Relaxed structures from a DFT study of a Se vacancy near the interface of amorphous Al2O3 on monolayer WSe2

They can include metastable forms and reference structures, such as a clean host or a free molecule. Learned potentials proposed many of the starting structures, and made any amorphous part.

A periodic cell (Al64H8O100Se31W16, charge -2), relaxed in r2SCAN+rVV10:
219
Lattice="13.1978 0 0 0 11.4296 0 0 0 19.3007" pbc="T T T"
Se 0.535 0.704 1.617
Se 3.781 0.742 1.59
Se 7.068 0.757 1.579
Se 10.399 0.753 1.644
Se 8.71 3.621 1.614
Se 2.148 3.695 1.643
Se 0.566 6.423 1.645
Se 7.028 6.488 1.566
Se 5.434 9.226 1.563
Se 8.743 9.323 1.592
Se 12.076 9.297 1.611
Se 12.025 3.642 1.672
Se 5.37 3.738 1.659
Se 10.397 6.492 1.685
Se 2.225 9.163 1.653
W 5.431 11.201 3.242
W 0.491 2.636 3.29
W 3.745 2.652 3.28
W 7.071 2.657 3.267
W 10.368 2.689 3.292
W 8.7 5.52 3.28
W 12.052 5.517 3.33
W 5.375 5.719 3.306
W 3.933 8.126 3.272
W 0.483 8.297 3.3
W 7.098 8.355 3.26
W 10.396 8.408 3.287
W 2.175 11.183 3.267
W 8.701 11.214 3.262
W 12.086 11.195 3.276
W 2.147 5.526 3.407
Se 0.537 0.717 4.923
Se 3.802 0.729 4.924
Se 7.052 0.748 4.92
Se 10.392 0.739 4.894
Se 8.694 3.617 4.944
Se 5.416 3.658 4.905
Se 10.363 6.486 4.941
Se 2.224 9.23 4.889
Se 5.411 9.293 4.913
Se 8.716 9.315 4.924
Se 2.123 3.572 4.981
Se 12.038 3.594 4.969
Se 0.469 6.436 5.015
Se 7.076 6.468 4.958
Se 12.063 9.312 4.958
Se 3.758 6.406 5.094
H 1.486 8.18 7.098
H 1.691 11.236 7.124
Al 10.531 0.478 7.382
H 9.566 6.291 7.399
O 12.25 0.636 7.72
H 7.504 8.589 7.657
O 9.743 10.316 7.71
O 7.016 9.417 7.802
O 1.381 2.193 7.929
O 1.475 10.64 7.854
O 9.491 5.51 7.956
O 1.375 7.763 7.971
O 9.135 1.188 8.092
O 4.266 7.539 8.095
O 6.899 6.156 8.154
O 7.115 3.424 8.297
O 11.736 3.373 8.335
O 12.069 6.122 8.332
O 12.173 9.075 8.305
O 6.662 0.506 8.358
O 4.307 1.961 8.389
Al 8.079 10.939 8.358
Al 12.94 2.202 8.464
O 4.419 4.752 8.51
Al 5.361 8.967 8.459
O 4.261 10.335 8.594
Al 5.415 3.317 8.666
Al 12.903 7.514 8.689
Al 12.996 10.659 8.677
Al 10.978 4.849 8.817
Al 7.981 4.99 8.804
Al 5.385 6.331 8.878
Al 5.079 0.447 8.986
Al 2.764 7.392 8.999
Al 2.627 2.035 9.058
Al 8.326 2.363 9.05
Al 10.631 9.609 9.066
Al 2.485 10.324 9.361
O 9.36 3.739 9.512
O 2.305 5.903 9.793
O 5.955 8.05 9.814
O 11.533 10.952 9.832
O 9.892 8.305 9.902
O 2.766 0.519 10.025
Al 3.593 4.666 10.142
O 0.809 10.111 10.06
O 8.469 10.523 10.086
O 13.172 1.763 10.235
O 2.95 8.702 10.202
O 2.493 3.233 10.397
O 5.368 3.37 10.498
O 0.119 7.475 10.463
O 7.827 1.762 10.608
O 10.687 5.544 10.648
O 4.926 5.918 10.628
O 5.16 0.638 10.733
O 7.64 5.044 10.656
Al 1.021 6.021 11.078
Al 8.616 8.995 11.11
Al 11.995 0.707 11.152
O 0.087 4.491 11.246
Al 9.28 4.454 11.211
Al 10.771 7.298 11.281
Al 8.635 0.317 11.435
Al 0.02 9.264 11.405
Al 6.227 1.84 11.495
Al 0.916 2.83 11.484
Al 5.806 7.711 11.492
Al 6.05 4.757 11.556
Al 3.579 0.625 11.667
O 10.296 0.956 11.693
O 11.532 8.858 11.827
O 9.128 7.468 11.948
Al 3.04 8.696 11.984
O 6.966 8.966 12.004
O 10.481 3.497 12.149
Al 11.759 4.749 12.172
O 12.702 10.863 12.299
O 2.071 6.206 12.428
O 3.672 10.371 12.4
O 7.137 0.465 12.538
O 9.137 10.108 12.494
O 1.935 0.992 12.563
O 6.656 3.302 12.625
O 6.485 6.386 12.61
O 4.429 7.816 12.617
O 1.368 8.88 12.559
O 12.625 1.885 12.665
O 11.706 6.487 12.669
O 4.349 1.907 12.794
O 1.835 3.467 13.034
O 4.569 4.779 13.002
O 8.791 5.129 13.126
Al 8.15 6.762 13.136
Al 10.891 10.021 13.121
Al 10.65 1.953 13.231
Al 0.383 0.532 13.496
Al 7.453 9.678 13.591
Al 2.676 5.12 13.674
O 8.789 2.232 13.778
O 12.264 4.31 13.823
Al 5.045 6.485 13.775
Al 2.791 1.971 13.889
Al 5.249 3.218 13.89
Al 7.995 3.788 13.879
O 10.869 0.103 14.086
Al 7.578 1.021 14.135
Al 4.015 10.396 14.131
Al 0.526 3.558 14.35
Al 11.855 7.107 14.296
O 7.961 8.05 14.335
Al 1.244 9.003 14.3
O 11.012 8.715 14.429
O 5.651 9.986 14.611
O 0.567 10.58 14.732
O 6.594 4.323 14.843
O 3.605 6.216 14.795
O 2.949 9.124 14.848
O 8.006 10.892 14.786
O 3.408 0.476 14.871
O 6.203 1.821 14.917
O 1.028 1.892 14.862
O 3.723 3.219 14.931
O 0.266 7.681 14.947
O 11.045 2.354 14.979
O 1.466 4.915 15.005
Al 11.274 4.094 15.331
O 5.885 6.988 15.409
O 11.149 5.978 15.473
Al 10.733 0.699 15.764
O 9.472 4.199 15.921
Al 7.617 7.665 16.071
O 12.853 3.649 16.233
Al 10.634 8.971 16.174
Al 4.443 6.457 16.306
O 9.021 1.236 16.396
Al 5.841 10.171 16.393
Al 6.665 4.716 16.546
Al 8.315 10.946 16.542
Al 3.302 0.539 16.645
O 12.349 0.593 16.562
O 9.466 7.732 16.559
O 10.007 10.515 16.578
Al 0.282 10.628 16.56
Al 6.157 1.789 16.694
Al 0.433 1.932 16.696
Al 3.674 3.485 16.688
Al 0.951 4.833 16.684
Al 9.693 5.952 16.652
Al 3.104 8.989 16.672
O 7.801 6.008 16.823
Al 0.274 7.84 16.783
O 7.253 9.242 16.806
O 12.231 9.099 16.917
Al 9.039 2.851 17.028
O 4.881 4.816 16.958
O 1.422 9.215 17.004
O 4.152 10.409 16.964
O 6.669 0.176 17.07
O 1.607 0.525 17.089
O 4.41 1.898 17.147
O 7.217 3.135 17.247
O 2.038 3.536 17.26
O 3.83 7.629 17.343
O 0.601 6.316 17.442
O 10.455 5.411 18.118
O 10.33 2.83 18.202
O 12.932 2.232 18.417
H 11.934 2.399 18.386
H 10.495 3.784 18.419
H 10.688 6.032 18.814
H 0.134 2.881 19.014

A periodic cell (Al64H8O100Se31W16, charge -1, net moment 1 μB), relaxed in r2SCAN+rVV10:
219
Lattice="13.1978 0 0 0 11.4296 0 0 0 19.3007" pbc="T T T"
Se 0.537 0.74 1.611
Se 3.793 0.778 1.586
Se 7.076 0.773 1.581
Se 10.402 0.776 1.638
Se 8.727 3.641 1.615
Se 2.171 3.724 1.636
Se 5.404 3.732 1.643
Se 0.558 6.475 1.623
Se 7.019 6.48 1.592
Se 10.389 6.505 1.64
Se 2.199 9.22 1.613
Se 5.396 9.236 1.591
Se 8.73 9.333 1.59
Se 12.066 9.328 1.603
Se 12.037 3.667 1.659
W 5.43 11.224 3.241
W 0.51 2.675 3.279
W 3.785 2.692 3.275
W 7.085 2.677 3.271
W 10.384 2.708 3.289
W 8.719 5.541 3.279
W 5.4 5.636 3.341
W 12.054 5.554 3.305
W 3.816 8.175 3.276
W 0.506 8.352 3.282
W 7.078 8.359 3.257
W 10.393 8.408 3.273
W 2.18 11.213 3.256
W 8.71 11.231 3.259
W 12.086 11.226 3.27
W 2.172 5.596 3.359
Se 0.544 0.755 4.913
Se 3.806 0.76 4.917
Se 7.062 0.757 4.92
Se 10.398 0.759 4.897
Se 5.438 3.642 4.942
Se 8.718 3.636 4.947
Se 10.379 6.505 4.939
Se 2.208 9.28 4.902
Se 5.392 9.3 4.897
Se 8.713 9.324 4.91
Se 12.059 9.335 4.94
Se 2.146 3.627 4.961
Se 12.057 3.632 4.953
Se 0.489 6.471 4.988
Se 7.088 6.485 4.965
Se 3.785 6.434 5.076
H 1.476 8.214 7.132
H 1.669 11.338 7.207
Al 10.53 0.471 7.418
H 9.567 6.319 7.447
O 12.255 0.628 7.707
H 7.488 8.549 7.71
O 9.736 10.307 7.706
O 7.005 9.39 7.798
O 1.468 10.64 7.847
O 1.385 2.166 7.918
O 9.488 5.506 7.954
O 1.371 7.756 7.982
O 9.121 1.181 8.091
O 6.896 6.152 8.149
O 4.261 7.532 8.099
O 6.644 0.478 8.337
O 7.111 3.418 8.298
O 11.735 3.362 8.313
O 12.066 6.112 8.316
O 12.166 9.063 8.303
O 4.303 1.956 8.389
Al 8.067 10.922 8.36
Al 12.942 2.194 8.462
O 4.42 4.747 8.514
Al 5.351 8.962 8.476
O 4.247 10.327 8.593
Al 5.412 3.31 8.68
Al 12.895 7.502 8.699
Al 12.988 10.648 8.679
Al 10.977 4.838 8.816
Al 7.978 4.987 8.807
Al 5.386 6.327 8.886
Al 5.07 0.438 8.987
Al 2.762 7.383 9.011
Al 2.625 2.029 9.064
Al 8.326 2.362 9.055
Al 10.621 9.595 9.067
Al 2.474 10.315 9.368
O 9.362 3.734 9.51
O 2.303 5.893 9.8
O 5.952 8.039 9.823
O 11.516 10.956 9.815
O 9.879 8.29 9.897
O 2.757 0.511 10.027
Al 3.593 4.658 10.15
O 0.798 10.095 10.058
O 8.46 10.511 10.084
O 13.168 1.755 10.23
O 2.947 8.695 10.209
O 2.487 3.225 10.399
O 5.357 3.367 10.506
O 0.112 7.459 10.468
O 7.814 1.751 10.603
O 10.688 5.535 10.645
O 4.924 5.913 10.635
O 5.151 0.633 10.732
O 7.636 5.035 10.656
Al 11.985 0.703 11.149
Al 1.02 6.009 11.088
Al 8.608 8.984 11.113
Al 9.279 4.45 11.214
O 0.087 4.478 11.253
Al 10.766 7.287 11.281
Al 8.625 0.307 11.435
Al 0.015 9.249 11.407
Al 6.219 1.832 11.5
Al 0.915 2.815 11.495
Al 5.801 7.702 11.503
Al 6.047 4.752 11.564
Al 3.571 0.619 11.67
O 10.286 0.948 11.69
O 11.523 8.851 11.815
O 9.125 7.46 11.952
Al 3.037 8.684 11.994
O 6.961 8.957 12.011
O 10.477 3.489 12.15
Al 11.758 4.738 12.176
O 12.692 10.854 12.294
O 2.071 6.204 12.437
O 3.661 10.366 12.405
O 7.128 0.462 12.536
O 9.13 10.101 12.495
O 1.923 0.998 12.56
O 6.651 3.295 12.629
O 6.485 6.377 12.619
O 4.428 7.808 12.63
O 1.361 8.871 12.56
O 12.615 1.874 12.659
O 11.704 6.477 12.67
O 4.342 1.902 12.799
O 1.833 3.467 13.047
O 4.568 4.774 13.012
O 8.791 5.12 13.126
Al 8.152 6.754 13.145
Al 10.886 10.015 13.113
Al 10.644 1.944 13.232
Al 0.373 0.523 13.491
Al 7.45 9.666 13.599
Al 2.677 5.121 13.685
O 8.783 2.224 13.788
O 12.259 4.299 13.829
Al 5.05 6.476 13.789
Al 2.786 1.969 13.893
Al 5.243 3.213 13.898
Al 7.989 3.781 13.874
O 10.862 0.096 14.081
Al 7.564 1.016 14.133
Al 4.008 10.392 14.135
Al 11.856 7.097 14.294
O 7.958 8.041 14.345
Al 1.238 8.997 14.298
Al 0.527 3.563 14.359
O 11.016 8.708 14.421
O 5.642 9.976 14.618
O 0.559 10.573 14.733
O 6.601 4.322 14.849
O 3.612 6.209 14.81
O 7.995 10.89 14.789
O 3.395 0.471 14.873
O 6.193 1.818 14.921
O 1.012 1.888 14.865
O 3.715 3.217 14.943
O 2.941 9.118 14.852
O 11.04 2.344 14.988
O 1.458 4.927 15.017
O 0.267 7.672 14.952
Al 11.268 4.086 15.335
O 5.898 6.969 15.436
O 11.16 5.973 15.482
Al 10.714 0.683 15.759
O 9.476 4.201 15.941
Al 7.625 7.654 16.088
O 12.855 3.638 16.243
Al 10.627 8.967 16.161
Al 4.448 6.447 16.324
O 9.021 1.227 16.417
Al 5.832 10.165 16.397
Al 8.304 10.938 16.546
Al 3.288 0.537 16.646
O 12.325 0.567 16.564
Al 6.677 4.718 16.552
O 9.468 7.726 16.553
O 9.994 10.504 16.571
Al 0.268 10.61 16.558
Al 6.148 1.786 16.697
Al 0.383 1.9 16.675
Al 3.679 3.495 16.701
Al 0.946 4.838 16.694
Al 9.718 5.952 16.679
Al 3.095 8.981 16.67
Al 0.256 7.835 16.779
O 7.246 9.235 16.816
O 7.823 5.997 16.872
O 12.221 9.098 16.914
Al 9.033 2.846 17.031
O 4.898 4.812 16.975
O 1.412 9.199 17.015
O 4.14 10.403 16.971
O 6.659 0.172 17.077
O 1.588 0.524 17.089
O 4.399 1.894 17.156
O 7.213 3.128 17.253
O 2.068 3.611 17.311
O 3.801 7.612 17.352
O 0.462 6.293 17.463
O 10.563 5.476 18.146
O 10.306 2.867 18.23
H 11.45 5.837 18.259
O 12.907 2.219 18.412
H 11.911 2.405 18.383
H 10.497 3.824 18.408
H 0.123 2.893 18.968

A periodic cell (Al64H8O100Se31W16, charge -4), relaxed in r2SCAN+rVV10:
219
Lattice="13.1978 0 0 0 11.4296 0 0 0 19.3007" pbc="T T T"
Se 5.441 6.827 1.221
Se 0.678 0.849 1.611
Se 3.941 0.922 1.583
Se 7.256 0.942 1.613
Se 10.53 0.878 1.619
Se 2.351 3.833 1.645
Se 0.685 6.566 1.623
Se 2.336 9.348 1.553
Se 8.761 9.293 1.616
Se 12.174 9.423 1.58
Se 5.572 9.615 1.643
Se 12.168 3.764 1.683
Se 8.836 3.861 1.725
Se 10.473 6.58 1.705
Se 5.613 3.762 1.768
W 6.987 8.001 3.101
W 3.97 8.185 3.113
W 0.627 8.469 3.248
W 2.342 11.348 3.232
W 8.847 11.342 3.24
W 5.582 0.095 3.304
W 0.663 2.78 3.284
W 3.901 2.755 3.329
W 10.524 2.793 3.321
W 12.201 5.643 3.336
W 10.565 8.468 3.288
W 12.214 11.316 3.25
W 7.29 2.761 3.374
W 2.343 5.71 3.351
W 5.609 5.7 3.423
W 8.889 5.698 3.457
Se 8.671 9.308 4.737
Se 5.549 9.357 4.733
Se 2.386 9.373 4.821
Se 0.676 0.838 4.895
Se 10.528 0.809 4.892
Se 12.208 9.445 4.939
Se 7.278 0.833 4.996
Se 3.891 0.855 4.992
Se 5.575 3.668 5.035
Se 8.92 3.73 5.047
Se 12.215 3.71 4.963
Se 2.274 3.753 4.972
Se 0.667 6.601 4.96
Se 10.588 6.63 5.021
Se 7.219 6.541 5.126
Se 3.958 6.556 5.053
H 1.415 7.517 7.018
H 7.346 9.053 6.968
H 1.733 10.826 6.973
Al 10.551 0.449 7.327
H 9.523 6.27 7.41
O 6.98 9.536 7.732
O 9.754 10.288 7.707
O 12.264 0.583 7.751
O 1.497 10.564 7.874
O 1.363 2.232 7.969
O 9.469 5.499 7.984
O 1.359 7.624 7.99
O 9.175 1.147 8.111
O 4.251 7.53 8.126
O 6.864 6.068 8.185
O 7.063 3.39 8.299
O 12.175 9.012 8.322
Al 8.108 10.951 8.342
O 4.294 1.944 8.413
O 11.701 3.312 8.358
O 12.066 6.054 8.385
Al 5.387 8.948 8.417
O 6.747 0.639 8.488
Al 12.924 2.161 8.474
O 4.358 4.756 8.535
Al 5.366 3.332 8.636
O 4.313 10.338 8.628
Al 12.892 7.452 8.714
Al 13.006 10.598 8.668
Al 10.943 4.792 8.806
Al 7.966 4.921 8.803
Al 5.365 6.313 8.876
Al 5.116 0.458 9.01
Al 8.209 2.251 9.017
Al 2.754 7.343 9.033
Al 10.629 9.564 9.049
Al 2.611 2.011 9.073
Al 2.502 10.299 9.361
O 9.298 3.66 9.476
O 5.993 8.067 9.794
O 2.33 5.872 9.891
O 9.873 8.287 9.915
O 11.538 10.879 9.854
O 2.748 0.493 10.04
O 0.813 10.094 10.075
O 8.419 10.504 10.088
Al 3.614 4.617 10.203
O 2.939 8.682 10.208
O 13.147 1.733 10.261
O 2.481 3.191 10.439
O 5.306 3.401 10.505
O 0.119 7.449 10.486
O 4.948 5.944 10.641
O 7.824 1.778 10.671
O 7.632 4.991 10.682
O 10.639 5.484 10.656
O 5.137 0.652 10.76
Al 0.999 5.99 11.117
Al 8.562 8.965 11.092
Al 11.97 0.66 11.15
Al 9.252 4.347 11.167
O 0.053 4.461 11.266
Al 10.715 7.26 11.285
Al 8.603 0.287 11.445
Al 13.19 9.24 11.402
Al 6.218 1.827 11.53
Al 0.892 2.803 11.493
Al 5.77 7.668 11.463
Al 6.049 4.748 11.57
Al 3.547 0.621 11.68
O 10.271 0.905 11.699
O 11.51 8.809 11.849
O 9.071 7.439 11.941
Al 3.016 8.702 11.991
O 6.917 8.937 12.012
O 10.44 3.447 12.155
Al 11.708 4.713 12.173
O 12.668 10.828 12.314
O 3.648 10.367 12.418
O 1.989 6.186 12.503
O 9.096 10.071 12.493
O 7.103 0.432 12.558
O 1.895 0.968 12.58
O 6.451 6.358 12.629
O 4.393 7.793 12.607
O 1.344 8.869 12.565
O 12.577 1.846 12.691
O 6.613 3.287 12.65
O 11.643 6.447 12.678
O 4.301 1.894 12.822
O 4.516 4.763 13.003
O 1.787 3.438 13.058
Al 8.118 6.731 13.15
Al 10.852 9.982 13.121
Al 10.618 1.905 13.236
O 8.766 5.112 13.196
Al 0.344 0.501 13.511
Al 7.419 9.649 13.59
Al 2.626 5.089 13.709
O 8.743 2.203 13.785
O 12.212 4.278 13.83
Al 4.996 6.471 13.777
Al 2.742 1.95 13.912
Al 5.204 3.205 13.906
Al 7.972 3.772 13.935
O 10.818 0.063 14.094
Al 7.54 0.992 14.158
Al 3.969 10.382 14.155
Al 11.799 7.07 14.302
O 7.917 8.026 14.341
Al 1.199 8.969 14.306
Al 0.471 3.525 14.369
O 10.956 8.679 14.437
O 5.599 9.965 14.635
O 0.522 10.547 14.742
O 3.563 6.192 14.807
O 7.964 10.856 14.796
O 3.357 0.457 14.895
O 6.158 1.79 14.932
O 0.983 1.862 14.881
O 3.674 3.206 14.946
O 6.535 4.292 14.87
O 0.211 7.65 14.95
O 2.903 9.102 14.858
O 10.992 2.319 14.983
O 1.419 4.874 15.036
Al 11.212 4.058 15.334
O 5.833 6.973 15.416
O 11.092 5.939 15.483
Al 10.679 0.665 15.771
O 9.398 4.159 15.911
Al 7.565 7.637 16.077
O 12.79 3.617 16.236
Al 10.578 8.94 16.183
Al 4.397 6.433 16.32
O 8.962 1.207 16.399
Al 5.786 10.137 16.418
O 12.299 0.562 16.557
Al 6.604 4.686 16.577
O 9.411 7.7 16.556
O 9.956 10.487 16.579
Al 0.227 10.597 16.572
Al 8.261 10.908 16.56
Al 3.246 0.511 16.673
Al 6.104 1.757 16.71
Al 0.383 1.907 16.73
Al 3.613 3.456 16.707
Al 0.886 4.789 16.71
Al 9.633 5.921 16.666
Al 3.047 8.966 16.688
O 7.744 5.978 16.823
Al 0.218 7.809 16.794
O 7.207 9.214 16.811
O 12.178 9.069 16.914
Al 8.977 2.82 17.044
O 4.818 4.788 16.969
O 1.364 9.182 17.003
O 4.096 10.383 16.977
O 6.616 0.145 17.079
O 1.551 0.49 17.104
O 4.357 1.872 17.156
O 7.16 3.104 17.261
O 1.968 3.472 17.262
O 3.768 7.602 17.344
O 0.549 6.283 17.441
O 10.386 5.384 18.128
O 10.282 2.808 18.189
O 12.832 2.196 18.415
H 11.828 2.35 18.378
H 10.433 3.759 18.432
H 10.501 5.961 18.896
H 13.191 2.786 19.096

A periodic cell (Al64H8O100Se31W16, charge -3, net moment 1 μB), relaxed in r2SCAN+rVV10:
219
Lattice="13.1978 0 0 0 11.4296 0 0 0 19.3007" pbc="T T T"
Se 5.548 6.731 1.212
Se 0.587 0.741 1.614
Se 3.848 0.809 1.604
Se 7.15 0.839 1.622
Se 10.438 0.784 1.63
Se 2.248 3.716 1.649
Se 0.596 6.45 1.624
Se 2.268 9.224 1.579
Se 8.678 9.239 1.617
Se 12.084 9.317 1.585
Se 5.488 9.492 1.648
Se 8.732 3.74 1.697
Se 12.072 3.663 1.682
Se 10.369 6.479 1.718
Se 5.497 3.668 1.766
W 3.927 8.084 3.146
W 6.981 8.013 3.154
W 0.538 8.347 3.249
W 2.247 11.236 3.247
W 0.561 2.674 3.288
W 3.8 2.653 3.338
W 10.424 2.707 3.317
W 12.106 5.538 3.332
W 10.441 8.388 3.281
W 12.126 11.213 3.254
W 8.748 11.259 3.256
W 5.493 11.403 3.322
W 7.186 2.673 3.368
W 2.252 5.59 3.355
W 5.526 5.606 3.421
W 8.744 5.574 3.434
Se 2.309 9.239 4.818
Se 8.628 9.249 4.798
Se 5.474 9.258 4.777
Se 0.583 0.734 4.901
Se 10.449 0.732 4.892
Se 12.11 9.331 4.929
Se 3.8 0.752 5
Se 7.181 0.755 5.004
Se 2.173 3.648 4.981
Se 5.478 3.58 5.031
Se 8.812 3.636 5.048
Se 12.113 3.616 4.967
Se 0.563 6.485 4.969
Se 10.462 6.527 4.996
Se 3.875 6.441 5.065
Se 7.117 6.462 5.125
H 1.495 8.046 7.073
H 1.707 11.15 7.08
H 7.442 8.85 7.212
Al 10.541 0.464 7.35
H 9.546 6.3 7.428
O 12.256 0.618 7.736
O 6.984 9.518 7.748
O 9.744 10.305 7.708
O 1.375 2.205 7.948
O 1.489 10.618 7.858
O 9.485 5.516 7.983
O 1.38 7.732 7.986
O 9.163 1.175 8.107
O 4.265 7.545 8.11
O 6.887 6.114 8.184
O 7.094 3.415 8.305
O 12.178 9.056 8.307
O 6.713 0.602 8.445
O 4.302 1.963 8.406
O 11.729 3.358 8.353
O 12.075 6.102 8.36
Al 5.379 8.968 8.438
Al 8.095 10.963 8.353
Al 12.934 2.189 8.47
O 4.393 4.764 8.526
O 4.293 10.349 8.611
Al 5.395 3.334 8.655
Al 12.906 7.498 8.696
Al 13.003 10.64 8.675
Al 10.969 4.834 8.819
Al 7.98 4.961 8.816
Al 5.38 6.332 8.881
Al 5.101 0.466 9.005
Al 8.272 2.315 9.04
Al 2.768 7.382 9.021
Al 2.622 2.033 9.069
Al 10.632 9.594 9.055
Al 2.498 10.323 9.361
O 9.332 3.705 9.502
O 2.32 5.9 9.836
O 5.98 8.071 9.805
O 11.54 10.921 9.844
O 9.892 8.305 9.912
O 2.761 0.516 10.036
O 0.817 10.106 10.063
O 8.448 10.522 10.088
O 13.164 1.755 10.249
Al 3.608 4.652 10.175
O 2.957 8.707 10.208
O 2.487 3.224 10.417
O 5.337 3.398 10.506
O 0.126 7.472 10.472
O 4.94 5.945 10.639
O 7.832 1.78 10.65
O 7.64 5.024 10.677
O 10.668 5.522 10.656
O 5.151 0.655 10.753
Al 1.014 6.014 11.096
Al 8.593 8.987 11.101
Al 11.987 0.691 11.153
Al 9.27 4.409 11.198
O 0.075 4.485 11.256
Al 10.75 7.288 11.285
Al 8.624 0.309 11.444
Al 0.013 9.259 11.404
Al 6.227 1.842 11.518
Al 0.907 2.825 11.491
Al 5.792 7.696 11.477
Al 6.052 4.761 11.569
Al 3.567 0.633 11.678
O 10.289 0.936 11.698
O 11.529 8.841 11.843
O 9.106 7.462 11.946
Al 3.037 8.713 11.991
O 6.947 8.957 12.01
O 10.468 3.479 12.155
Al 11.74 4.74 12.175
O 12.695 10.854 12.304
O 3.667 10.38 12.414
O 2.039 6.2 12.462
O 9.122 10.096 12.495
O 7.124 0.453 12.553
O 1.921 0.989 12.574
O 6.639 3.302 12.643
O 6.473 6.38 12.623
O 4.417 7.815 12.615
O 1.363 8.882 12.562
O 12.608 1.874 12.678
O 11.682 6.475 12.675
O 4.33 1.911 12.812
O 1.817 3.461 13.048
O 4.549 4.78 13.007
Al 8.14 6.753 13.143
Al 10.876 10.008 13.123
Al 10.64 1.937 13.234
O 8.784 5.126 13.158
Al 0.369 0.525 13.504
Al 7.441 9.671 13.592
Al 2.658 5.113 13.693
O 8.772 2.224 13.782
O 12.245 4.302 13.827
Al 5.026 6.489 13.78
Al 2.772 1.97 13.903
Al 5.233 3.22 13.903
Al 7.99 3.788 13.912
O 10.851 0.089 14.091
Al 7.565 1.013 14.149
Al 3.999 10.399 14.147
Al 11.833 7.097 14.3
O 7.944 8.045 14.34
Al 1.227 8.995 14.303
Al 0.505 3.551 14.361
O 10.989 8.704 14.435
O 5.631 9.984 14.626
O 0.55 10.573 14.738
O 3.589 6.214 14.803
O 7.992 10.881 14.793
O 3.388 0.476 14.886
O 6.187 1.813 14.928
O 1.012 1.886 14.873
O 3.704 3.221 14.942
O 6.572 4.316 14.861
O 0.244 7.674 14.949
O 2.931 9.123 14.855
O 11.025 2.344 14.982
O 1.449 4.904 15.022
Al 11.249 4.083 15.332
O 5.864 6.99 15.417
O 11.126 5.966 15.478
Al 10.712 0.69 15.768
O 9.44 4.186 15.913
Al 7.597 7.659 16.076
O 12.827 3.642 16.236
Al 10.611 8.964 16.18
Al 4.425 6.454 16.317
O 8.997 1.23 16.398
Al 5.819 10.162 16.409
O 12.33 0.586 16.56
Al 6.64 4.71 16.567
O 9.444 7.725 16.559
O 9.988 10.51 16.581
Al 0.26 10.621 16.566
Al 8.294 10.935 16.553
Al 3.28 0.534 16.662
Al 6.137 1.782 16.705
Al 0.414 1.928 16.713
Al 3.649 3.479 16.7
Al 0.925 4.82 16.698
Al 9.669 5.945 16.659
Al 3.081 8.987 16.681
O 7.78 6.001 16.824
Al 0.252 7.834 16.789
O 7.236 9.236 16.811
O 12.21 9.093 16.916
Al 9.014 2.844 17.038
O 4.855 4.809 16.965
O 1.398 9.209 17.004
O 4.13 10.405 16.973
O 6.649 0.169 17.079
O 1.585 0.516 17.098
O 4.39 1.893 17.156
O 7.194 3.128 17.258
O 2.009 3.514 17.264
O 3.801 7.625 17.345
O 0.584 6.31 17.442
O 10.432 5.406 18.12
O 10.312 2.827 18.197
O 12.891 2.219 18.417
H 11.889 2.38 18.386
H 10.47 3.781 18.423
H 10.542 5.989 18.88
H 0.075 2.833 19.06
